{"compound": "amorphous mixed oxide of indium, gallium and zinc in the atomic proportions 1:2:1", "system": "O atom (bonded to 1 In and 2 Ga; 2.98 Å from the defect) at an O vacancy (charge +2; the missing O was bonded to 2 In, 1 Ga and 1 Zn; nearest metals Ga at 2.1 Å, In at 2.3 Å, Zn at 2.6 Å, In at 3.1 Å and Zn at 3.3 Å)", "method": "DFT-r2SCAN", "remark": "such values missed their lab check; a learned potential made the glass", "quadrupole coupling C_Q of ¹⁷O [MHz]": 5.66, "field-gradient asymmetry η": 0.45}
{"compound": "a shorted capacitor of polar (Pca21) Hf0.5Zr0.5O2 (001) between Ti-ended TiN(111) electrodes", "system": "8 cation planes thick, ordered alloy, rock-salt TiN strained to fit the film, single domain, polarization counted from cubic fluorite, with Ga in place of all the outermost cations and 1/2 O removed for each outermost cation at its top interface, polarized toward the top interface, planes counted from the interface that the polarization points away from", "method": "r2SCAN+rVV10", "remark": "not checked against measurements; an interface reacted", "out-of-plane polar cation-anion offset in cation plane 2 [Å]": 0.30, "out-of-plane polar cation-anion offset in cation plane 3 [Å]": 0.31, "out-of-plane polar cation-anion offset in cation plane 4 [Å]": 0.31, "out-of-plane polar cation-anion offset in cation plane 5 [Å]": 0.31, "out-of-plane polar cation-anion offset in cation plane 6 [Å]": 0.31, "out-of-plane polar cation-anion offset in cation plane 7 [Å]": 0.32}
{"compound": "alpha-Al2O3", "space_group": "R-3c", "system": "Zn on Al's site next to interstitial H, net spin 1 μB at charge +1 and 0 μB at charge 0", "method": "HISS", "mass-weighted displacement ΔQ between the charge states (+1/0) [amu^½ Å]": 2.57, "largest displacement of an atom between the charge states (+1/0) [Å]": 0.25}
{"compound": "β-trisilicon tetranitride", "system": "vacancy-carbon pair (VN–CSi), on the N site with 3 Si neighbours at a mean 1.74 Å, net spin 0 μB at charge -1 and 1 μB at charge -2, in a metastable form at charge -1", "method": "DFT-r2SCAN", "remark": "such barriers missed their lab check, and real ones can be far lower", "classical capture barrier from the configuration-coordinate curves (electron capture at charge -1) [eV]": 0.34, "Marcus capture barrier (electron capture at charge -1) [eV]": 0.32, "classical capture barrier from the configuration-coordinate curves (hole capture at charge -2) [eV]": 2.49, "Marcus capture barrier (hole capture at charge -2) [eV]": 1.68}
{"compound": "Ba-site-substituted BaZrO3 in the perovskite structure (1 Zn per 8 f.u.)", "system": "stress-free, space group P1, pseudocubic axes a ≤ b ≤ c, single domain at 0 K and fixed strain", "method": "r2SCAN+rVV10 with PBEsol's Born charges and ε∞", "remark": "this method missed its lab check; the cell is polar, so this may be a frozen ferroelectric's response", "lowest principal static permittivity": 32.0, "middle principal static permittivity": 33.1, "highest principal static permittivity": 37.7}
{"compound": "Cl_O in amorphous In-Ga-Zn-O (In:Ga:Zn = 2:3:1)", "system": "at an O site originally bonded to Ga at 1.83 Å, In at 2.01 Å, In at 2.33 Å", "method": "HSE06 (relaxed in HSE06)", "remark": "a learned potential made the glass; not checked against measurements; one site in one model", "Fermi level, counted upwards from the conduction band minimum, at which the ion takes two electrons and parts into a neutral O vacancy and a distant ion (charge +1) [eV]": -0.39}
{"compound": "clean InP(110) slab", "system": "band of the rock of CH3 bonded to Si (the 2nd highest in wavenumber of 4 such; 2 modes per cell) at the reacting site after the step SiMe3(NMe2) → SiMe3* + NMe2*, 1.5 nm² cell", "method": "r2SCAN+rVV10", "remark": "the product may have lower forms", "harmonic wavenumber (intensity-weighted mean) [cm-1]": 842, "harmonic wavenumber with D in place of H [cm-1]": 703}
{"compound": "bixbyite In2O3", "space_group": "Ia-3", "system": "C on O's site next to Ga on In's site, charge +3, spin 1/2, on the In site with 6 O at a mean 2.19 Å, about C1 symmetry, nucleus: In with 5 O at 2.08 to 2.19 Å, 4.11 Å from the atom with the most spin", "method": "DFT-HSE06", "remark": "probably depends on the cell's size; the isotropic part lacks core polarization", "principal ¹¹⁵In hyperfine value (smallest in size) [MHz]": 600, "principal ¹¹⁵In hyperfine value (middle in size) [MHz]": 601, "principal ¹¹⁵In hyperfine value (largest in size) [MHz]": 630}
{"compound": "the gas-phase ligand exchange Ti(N(CH3)2)3Cp + AlH3 → TiH(N(CH3)2)3 + AlH2Cp", "method": "transition-state theory with Eckart tunneling on PBE0-D3(BJ)//ωB97X-D3(BJ)", "remark": "not checked against measurements", "log10 of the rate constant in cm³ molecule⁻¹ s⁻¹ (100 °C, high-pressure limit)": -15.3, "log10 of the rate constant in cm³ molecule⁻¹ s⁻¹ (200 °C, high-pressure limit)": -14.8, "log10 of the rate constant in cm³ molecule⁻¹ s⁻¹ (300 °C, high-pressure limit)": -14.7, "log10 of the rate constant in cm³ molecule⁻¹ s⁻¹ (400 °C, high-pressure limit)": -14.6}
{"compound": "fluorite calcium difluoride", "system": "interstitial magnesium (Mg_i) diffusion, path: the lowest for long-range travel, charge +2", "method": "DFT-HSE06", "remark": "a rival form or path lies close; not checked against measurements", "lowest principal value of the saddle's elastic dipole less the ground state's orientation average (positive if it expands the crystal) [eV]": 1.1, "middle principal value of the saddle's elastic dipole less the ground state's orientation average (positive if it expands the crystal) [eV]": 8.7, "highest principal value of the saddle's elastic dipole less the ground state's orientation average (positive if it expands the crystal) [eV]": 9.5}
{"compound": "zincblende gallium(III) arsenide", "system": "vacancy-sulfur pair (VGa–SAs), charge 0, C3v symmetry", "method": "DFT-r2SCAN", "remark": "the ground state's spin is unsure; another spin is lower in r2SCAN", "mean distance from S to 3 Ga neighbours (for the defect's S, 64-site cell, one k-point) [Å]": 2.378, "net spin moment [μB]": 2}
{"compound": "solid Ba(C5Me5)2(thf)2", "system": "molecular crystal, space group C2/c, 4 formula units per primitive cell", "method": "rev-vdW-DF2", "remark": "this method missed its lab check on differences between like compounds; this functional's sublimation energies depend on the pseudopotentials", "sublimation enthalpy at 298 K [kJ/mol]": 183.8}
{"compound": "Nb-doped Rh(111) (one substitutional dopant, site 2.2 Å below the surface)", "method": "BEEF-vdW on rescaled rev-vdW-DF2 geometries", "remark": "the same calculation in rev-vdW-DF2 missed its lab check on pure metals", "substitution energy (Nb taken from solid Nb, Rh returned to solid Rh) [eV]": -2.39, "segregation energy (from the like site 4.3 Å deep, negative if this site is favored) [eV]": -0.53}
{"compound": "wurtzite zinc(II) oxide", "system": "molybdenum replacing zinc (MoZn), charge +3, spin 1/2, about Cs symmetry", "method": "r2SCAN on HSE06 geometries", "net spin on all the Mo atoms [electrons]": 0.78, "net spin on all the O atoms [electrons]": 0.18, "net spin on all the Zn atoms [electrons]": 0.04}
{"compound": "zincblende aluminium arsenide", "system": "titanium at an interstitial site (Ti_i), in the lowest form on its migration path", "method": "DFT-PBEsol", "remark": "not checked against measurements", "isotropic principal value of the elastic dipole (positive if it expands the crystal) (charge +1, Fermi level at the valence band top) [eV]": 3.1}
{"compound": "IGZO (ZnInGaO4)", "space_group": "R3m", "system": "bromine replacing oxygen (BrO), ordered model, (1 Ga + 3 Zn)-coordinated O site, charge +1, no free-carrier scattering, 1e20 defects/cm³, averaged over directions", "method": "HSE06 (partly with r2SCAN force constants) + T-matrix and Boltzmann transport", "remark": "the same calculation in r2SCAN missed its lab check on dopants that give free carriers; the defect's scattering is probably a little low; the real, disordered material conducts heat much less well; probably a little high, from the phonon mesh", "reduction of the lattice thermal conductivity at 300 K [%]": 24, "added thermal resistivity at 300 K [m K/kW]": 13}
{"compound": "hydrogen interstitial (H_i) in amorphous In-Si oxide with In:Si = 5:1", "system": "155-atom sample no. 2", "method": "DD-PBE0 + transition-state theory with r2SCAN prefactors", "remark": "a learned potential made the glass; the activation energy is too high, to judge by measurements on In-Ga-Zn oxides", "log10 of the defect's diffusivity in cm²/s (charge +1, at 100 °C)": -18.9, "log10 of the defect's diffusivity in cm²/s (charge +1, at 200 °C)": -15.2, "log10 of the defect's diffusivity in cm²/s (charge +1, at 300 °C)": -12.7, "log10 of the defect's diffusivity in cm²/s (charge +1, at 400 °C)": -11.1}
{"compound": "zincblende Ge0.5Si0.5", "space_group": "F-43m", "system": "gold replacing germanium (AuGe), ordered model, charge +1, no free-carrier scattering, 1e20 defects/cm³", "method": "r2SCAN + T-matrix and Boltzmann transport", "remark": "this method missed its lab check on dopants that give free carriers; rough, as its electronic state depends on the k-points; the real, disordered material conducts heat much less well", "lattice thermal conductivity at 200 K [W/(m K)]": 24.3, "lattice thermal conductivity at 400 K [W/(m K)]": 17.9, "lattice thermal conductivity at 600 K [W/(m K)]": 14.8}
{"compound": "Si on Se's site in free-standing monolayer 1T-SnSe2", "method": "dielectric-dependent range-separated hybrid r2SCAN", "remark": "a charge is only barely stable", "highest stable charge [e]": 2, "lowest stable charge [e]": -1}
{"compound": "freestanding ZrO2 membrane with (101) faces and 6 cation layers, derived from the tetragonal P42/nmc polymorph", "system": "indexed on a 3.6 × 3.6 × 5.2 Å cell, bare, doped with 1 Sn for Zr per 45 Å² cell, dopants in the outermost cation layer", "method": "one-shot HSE06 on r2SCAN+rVV10 orbitals and geometries", "remark": "not checked against measurements", "solution energy (taking up rutile SnO2 and giving off monoclinic ZrO2) [eV per Sn]": 0.350}
{"compound": "fluorinated MgO(111), with 13.1 bridging F per nm², after adsorbing 2.2 HF per nm²", "system": "reaction HF(g) → HF(surface, split or whole), 0.92 nm² cell", "method": "RPBE//r2SCAN+rVV10", "remark": "not checked against measurements", "mean reaction energy (from zero up to this coverage) [eV]": -0.06, "mean reaction energy (from 1.1 per nm² up to this coverage) [eV]": -0.10}
{"compound": "tetragonal P42/nmc HfO2 with Y substituting 3.12% of the cation sites and H substituting 1.56% of the anion sites", "system": "stress-free, one quasi-random Hf31YO63H cell", "method": "r2SCAN+rVV10", "effective coordination number of Y": 7.6, "mean bond length of Y [Å]": 2.266, "effective coordination number of Hf": 6.6, "mean bond length of Hf [Å]": 2.137, "effective coordination number of O": 3.3, "mean bond length of O [Å]": 2.141}
{"compound": "amorphous In-Ga-Zn oxide (In:Ga:Zn = 3:2:1)", "system": "O atom (bonded to 3 In; 3.19 Å from the defect) at an O vacancy holding one H (charge -1; as H on metal; the missing O was bonded to 1 In, 1 Ga and 2 Zn; nearest metals Ga at 1.8 Å, Zn at 2.1 Å, In at 2.4 Å, Zn at 2.7 Å and Ga at 3.2 Å)", "method": "HSE06 on r2SCAN geometries", "remark": "such values missed their lab check; a learned potential made the glass; it may ionize in a larger cell; metals trap two of the electrons, and in HSE06 such forms are almost never as stable as charge +1", "quadrupole coupling C_Q of ¹⁷O [MHz]": 5.63}
{"compound": "Si–N bond cleavage by aqueous OH⁻ in the silicon nitride cluster model SiF3-N(SiH3)2", "system": "6 further explicit waters, etchant at 1 mol/L, an alternative to the lowest path found, associative path", "method": "PBE0-D3(BJ)/SMD//B3LYP-D4", "remark": "this method missed its lab check; rough, as a constrained structure stands in for a saddle; ωB97M-V's Si-N barriers are far below those from measured etch rates", "Gibbs energy barrier at 25 °C (largest rise from the reactants or any minimum reached first) [kJ/mol]": 78.1}
{"compound": "HfZrO4", "space_group": "Pc", "system": "Fe on Hf's site, net spin 6 μB at charge 0 and 5 μB at charge -1", "method": "HISS", "remark": "the same atoms are lower as another defect; the spin is unsure; such barriers missed their lab check, and real ones can be far lower", "Marcus capture barrier (electron capture at charge 0) [eV]": 2.31}
{"compound": "gaseous WCl5(thf)", "system": "name: pentachloro(tetrahydrofuran)tungsten", "method": "G0W0@ωB97X-D3(BJ)//ωB97X-D3(BJ)", "remark": "not checked against measurements", "binding energy of occupied level 13 (counted from the highest, with levels of like energy grouped) [eV]": 13.5, "binding energy of occupied level 14 (counted from the highest, with levels of like energy grouped) [eV]": 13.6, "binding energy of occupied level 15 (counted from the highest, with levels of like energy grouped) [eV]": 13.7, "binding energy of occupied level 16 (counted from the highest, with levels of like energy grouped) [eV]": 13.9, "binding energy of occupied level 17 (counted from the highest, with levels of like energy grouped) [eV]": 14.4, "binding energy of occupied level 18 (counted from the highest, with levels of like energy grouped) [eV]": 14.8}
{"compound": "the aqueous cleavage of the Ge-O bond of Ge(OH)F2-OSiH3 (a cluster model of SiGe's oxide) by H2O2 (keeping its O-O bond)", "system": "3 further explicit waters, etchant at 1 mol/L, associative path", "method": "ωB97M-V/C-PCM//B3LYP-D4", "remark": "this method missed its lab check; another of the molecules may react from a side branch more easily", "Gibbs energy barrier at 25 °C (largest rise from the reactants or any minimum reached first, even off the path) [kJ/mol]": 31.5, "log10 of the Eyring rate per bond in s⁻¹ (25 °C, 1 mol/L of etchant)": 7.3}
{"compound": "Al2O3/GaN(0001) interface", "system": "N atom (bonded to 4 Ga at 1.90 to 1.95 Å; 3.2 Å from the defect's centre; 1.7 Å into the GaN from the interface at the Ga face (0001) of GaN) at an N vacancy with added O (charge +1; 1.5 Å into the GaN from the interface at the Ga face (0001) of GaN) in a stack", "method": "HSE06 ΔSCF", "remark": "atoms' shifts narrowly missed their lab check; one small model of the interface; the glass has partly ordered", "core-level N 1s binding-energy shift (relative to the mean line inside the GaN without the defect) [eV]": 0.45}
{"compound": "clean TiO2 anatase (101)", "system": "ordered monolayer of the thiol C7H8S (R-SH → RS* + H*, R = benzyl, H* on a surface anion), 3.45 molecules per nm², 2 per cell", "method": "BEEF-vdW on rev-vdW-DF2 geometries", "remark": "not checked against measurements; protons moved, so the layer isn't quite the equation's product", "reaction energy per molecule (from the uncoated surface and the gas, negative if favourable) [eV]": -0.77}
{"compound": "an extra Zr atom in amorphous Ni60Nb40", "system": "relaxed from the largest voids, mean over sites", "method": "RPBE on r2SCAN geometries", "remark": "the same calculation in r2SCAN missed its lab check; a learned potential made the glass; other atoms move most in some hops; single hops understate the barrier to diffusion", "barrier of the easiest single hop [eV]": 1.45}
{"compound": "reaction CH3C(CH2)CH2* → tmm* + H* on Hf/N-terminated HfN(100)", "system": "tmm: trimethylenemethane", "method": "optB88-vdW//rev-vdW-DF2", "remark": "the same calculation in rev-vdW-DF2 missed its lab check", "activation barrier from the adsorbed reactant [eV]": 1.27}
{"compound": "wurtzite AlN", "space_group": "P63mc", "system": "Hf on Al's site, charge 0, spin 1/2, about Cs symmetry, nucleus: Hf with 5 N at 2.02 to 2.94 Å, part of the defect and with the most spin", "method": "DFT-HSE06", "remark": "hardly checked against measurements for such a metal; the orbital term is left out, and may be large; the isotropic part lacks core polarization", "principal ¹⁷⁷Hf hyperfine value (smallest in size) [MHz]": 89.0, "principal ¹⁷⁷Hf hyperfine value (middle in size) [MHz]": 92.5, "principal ¹⁷⁷Hf hyperfine value (largest in size) [MHz]": 166}